First-principles data

formula; case; theory; remark; Mg 2p3/2 relative binding energy (substrate line set to zero) [eV]
bare, unpassivated (100) MgO; "surface Mg atom (bonded to 5 O, and to O of the adsorbate; 0.1 Å above the adsorbate-free surface's top heavy atom; one of 2 alike) beside reacted acetylacetone (enol) (split into C5H7O2 (on Mg) and H (on O)), coverage 0.71 per nm²"; PBEsol ΔSCF on r2SCAN+rVV10 geometries; other products may be lower; 0.53